Simulation summary

r2SCAN+rVV10 predicts that an N atom (in C6H18N3Ti; bonded to 2 C and Ti) of the adsorbed product of the step Ti(NMe2)4 → Ti(NMe2)3* + NMe2* on uncovered (0001) face of ruthenium (coverage 0.99 per nm²) (remark: the product may have lower forms) has a min. N-C bond distance of 1.44 Å, a longest N–C bond length of 1.45 Å, a N–Ti bond length of 1.92 Å and a height relative to the topmost heavy atom of the surface before adsorption of 3.6 Å.
r2SCAN+rVV10 gives an N atom (bonded to 2 C and Ta; one of 3 alike) of intact adsorbed Ta(NMe2)5 on bare Si(100) p(2×2) surface with tilted dimers (coverage 0.85 per nm²) (remark: partly dissociated, with a bond stretched by over 18%; at best metastable, as a reacted form is lower) a min. N-C bond distance of 1.45 Å, a longest N–C bond length of 1.46 Å, a N–Ta bond length of 1.96 Å and a height relative to the topmost heavy atom of the surface before adsorption of 3.3 Å.
r2SCAN+rVV10 predicts that an N atom (in C8H23HfN4; bonded to 2 C and Hf; one of 2 alike) of the adsorbed product of the step O-Hf(NEtMe)3* + Me2NNH2 → O-Hf(NEtMe)2(NHNMe2)* + HNEtMe (earlier: Hf(NEtMe)4 binds at O-H and loses NEtMe as HNEtMe) on (101) surface of α-cristobalite SiO₂ with a single-silanol density of 4.9 nm⁻² (coverage 0.61 per nm²) (remark: the product may have lower forms) has a min. N-C bond distance of 1.45 Å, a longest N–C bond length of 1.46 Å, a N–Hf bond length of 2.03 Å and a height relative to the topmost heavy atom of the surface before adsorption of 2.6 Å.
r2SCAN+rVV10 gives an N atom (in C12H30HfN3; bonded to 2 C and Hf, and to Hf of the surface; one of 2 alike) of the adsorbed product of the step O-H* + Hf(NEt2)4 → O-Hf(NEt2)3* + HNEt2 on hydroxylated monoclinic HfO₂(1̄11) surface (2.3 terminal OH/nm², 2.3 bridging OH/nm²) (coverage 0.76 per nm²) (remark: the product may have lower forms) a min. N-C bond distance of 1.48 Å, a longest N–C bond length of 1.49 Å, a N–Hf bond length of 2.21 Å, a r(N_ads–Hf_surf) of 2.41 Å and a height relative to the topmost heavy atom of the surface before adsorption of 0.7 Å.
r2SCAN+rVV10 predicts that an N atom (bonded to 2 C, and to Zn of the surface) of intact adsorbed pyridine on pristine surface of amorphous InGaZnO₄ (coverage 0.86 per nm²) (remark: one small patch, and a learned potential made the glass) has a min. N-C bond distance of 1.34 Å, a longest N–C bond length of 1.35 Å, a r(N_ads–Zn_surf) of 2.02 Å and a height relative to the topmost heavy atom of the surface before adsorption of 0.4 Å.